1. methyl-terminated amorphous SiO₂ with residual OH (2.8 Si-CH₃ and 1.4 OH per nm²), a model of SiOCH, tricarbonyl(1,3-cyclohexadiene)ruthenium adsorbed, 1.45 nm² surface unit cell, gas-phase pressure of 10 Pa: transition-state theory on HSE06-D3(BJ)//r2SCAN+rVV10 (remark: not checked against measurements; one patch of a glass that a learned potential made; the slab may have a lower form) common logarithm of the fraction of sites occupied by the intact molecule at equilibrium at 250 °C, disregarding reactions -8.1
2. InGaZnO₄ in a low-density amorphous state at 5.53 g/cm³, Ga atom (with a share of the trapped electrons; neighbours O at 1.86, 1.87 and 1.94 Å; nearest metal In at 2.76 Å; 1.69 Å from the defect) at an O vacancy (charge 0; the missing O was bonded to 2 In and 2 Ga; nearest metals Ga at 1.7 Å, In at 1.8 Å, In at 2.4 Å, Ga at 2.5 Å and In at 3.3 Å): r²SCAN (remark: such values missed their lab check; a learned potential made the glass) ⁷¹Ga NMR quadrupolar coupling parameter C_Q -15.2 MHz, asymmetry parameter of the nuclear quadrupole interaction 0.63